amorphous Ga2O3, O atom (of a hydroxyl; neighbours Ga at 1.87 Å (which has 4 O), Ga at 1.98 Å (5 O); H at 0.967 Å; 0.97 Å from the defect) at interstitial H (charge +1; as a hydroxyl; nearest metals Ga at 2.4 Å, Ga at 2.4 Å, Ga at 2.8 Å, Ga at 3.0 Å and Ga at 3.3 Å); r2SCAN (remark: such values missed their lab check; a learned potential made the glass); ¹⁷O quadrupolar coupling constant C_Q 7.30 MHz; η (EFG) 0.74
a-InGaZnO (In:Ga:Zn = 4:2:3), Zn atom (bonded to 4 O; 3.75 Å from the defect) at interstitial H (charge -1; as H on metal; nearest metals Zn at 1.6 Å, In at 2.0 Å, Zn at 2.7 Å, Zn at 2.8 Å and Zn at 3.1 Å); HSE06 on r²SCAN geometries (remark: such values missed their lab check; a learned potential made the glass; usually not the lowest form at this charge; includes a lasting rearrangement of the glass); zinc-67 quadrupolar coupling C_Q 15.5 MHz